DFT results

crystal	case	theory	remark	mean initial-state O 1s binding-energy shift (relative to the mean line 3 to 5.5 Å from the metal in the monoclinic HfO2(010)) [eV]	lowest initial-state O 1s binding-energy shift (relative to the mean line 3 to 5.5 Å from the metal in the monoclinic HfO2(010)) [eV]	highest initial-state O 1s binding-energy shift (relative to the mean line 3 to 5.5 Å from the metal in the monoclinic HfO2(010)) [eV]
monoclinic HfO2(010) between Pt(111) electrodes	model's 4 O atoms bonded to three Hf and one Pt in the monoclinic HfO2(010) in a stack	PBEsol on r2SCAN geometries	atoms' shifts narrowly missed their lab check; one small model of the interface; the shift's zero is unsure by a few tenths of an eV	0.49	0.33	0.59